First-principles data

Co3Ti2 [I4/mmm] by r²SCAN -> field gradient Vzz (Ti) 0.55 ×10²¹ V/m², field gradient's asymmetry (Ti) 0.00, quadrupole coupling size (Ti) 3.31 MHz, highest NQR line (Ti) 0.709 MHz
CaYIn [P63/mmc] by r²SCAN -> field gradient Vzz (Ca) -0.23 ×10²¹ V/m², field gradient's asymmetry (Ca) 0.00, quadrupole coupling size (Ca) 0.222 MHz, highest NQR line (Ca) 0.048 MHz, field gradient Vzz (Y) -0.10 ×10²¹ V/m², field gradient's asymmetry (Y) 0.00
Sc2Mg2Ni3 [R-3m] by r²SCAN -> field gradient Vzz (Sc) 3.40 ×10²¹ V/m², field gradient's asymmetry (Sc) 0.00, quadrupole coupling size (Sc) 18.1 MHz, highest NQR line (Sc) 3.88 MHz, field gradient Vzz (Mg) -1.44 ×10²¹ V/m², field gradient's asymmetry (Mg) 0.00
ZnCaOS [Pca2_1] by r²SCAN -> field gradient Vzz (S) 3.91 ×10²¹ V/m², field gradient's asymmetry (S) 0.37, quadrupole coupling size (S) 6.57 MHz, highest NQR line (S) 3.36 MHz